When the neutral complex [YF3(H2O)4] in water (capped octahedral, singlet) is calculated with B3LYP-D4/C-PCM with no outer waters, the minimum yttrium-to-fluorine bond distance is 2.129 Å, the largest yttrium–fluorine bond distance is 2.140 Å, the min. Y–water bond length is 2.471 Å and the maximum Y–O distance to coordinated water is 2.497 Å.
When YF3(OH)(H2O)2⁻ (aq) (distorted octahedral, singlet) is calculated with B3LYP-D4/C-PCM with no outer waters, the minimum yttrium-to-fluorine bond distance is 2.138 Å, the largest yttrium–fluorine bond distance is 2.160 Å, the yttrium–hydroxide bond length is 2.202 Å, the min. Y–water bond length is 2.481 Å and the maximum Y–O distance to coordinated water is 2.491 Å.